Calculated properties

DD-PBE0 gives YTlSe2 (P63/mmc, no. 194) (-2% biaxial strain in the (0001) plane) a computed smallest direct gap of 3.071 eV.